Task: estimate the PBEsol ΔSCF on r²SCAN+rVV10 geometries result for a surface Pd atom (bonded to 9 Pd, and to N and Si of the adsorbate; 0.1 Å above the adsorbate-free surface's top heavy atom) beside reacted SiH(NMe2)3 (split into C6H18N3Si (on Pd) and H (on Pd)) on adsorbate-free Pd(111) (coverage 0.95 per nm²) (remark: its lab check passed, but had no case like this; other products may be lower).
Answer: EB(Pd 3d5/2) (EF = 0, calibrated to one experimental line) 335.50 eV and XPS chemical shift of Pd 3d5/2 from the substrate component 0.41 eV